First-principles data

HSE06 ΔSCF on r²SCAN+rVV10 geometries gives a Cl atom (in Cl2Si; bonded to Si; one of 2 alike) of reacted SiCl2 (turned into Cl2HOSi (with OH from the slab, on Al)) on amorphous Al2O3 surface at a coverage of 7.2 OH per nm² (coverage 0.90 per nm²) (remark: not checked against measurements; one small patch, and a learned potential made the glass; the surface is metastable, as it has a lower form; other products may be lower) a core-level Cl 2p3/2 binding-energy shift (relative to Cl bonded to Si in gaseous SiCl2) of -1.87 eV.

transition-state theory on HSE06-D3(BJ)//r²SCAN+rVV10 with a ωB97M-V cluster correction predicts that the etch step (*O)3Si(CH3) + H2O(g) → (*O)2Si(CH3)(OH) + *OH (H2O breaking the Si-O back bond) on (101) surface of α-cristobalite SiO2 with a single-silanol density of 4.9 nm⁻² (1.63 nm² cell) (remark: r2SCAN+rVV10 missed its lab check on barriers) has a log10 of the rate of crossing the barrier in s⁻¹ (from the gas at 1 Torr, per free site, 25 °C) of -24.0, a log10 of the rate of crossing the barrier in s⁻¹ (from the gas at 1 Torr, per free site, 250 °C) of -12.9, a log10 of the rate of crossing the barrier in s⁻¹ (from the gas at 1 Torr, per free site, 600 °C) of -6.8, a log10 of the rate constant of crossing the barrier in s⁻¹ (from the adsorbed state, 25 °C) of -22.5, a log10 of the rate constant of crossing the barrier in s⁻¹ (from the adsorbed state, 250 °C) of -7.9 and a log10 of the rate constant of crossing the barrier in s⁻¹ (from the adsorbed state, 600 °C) of -0.1.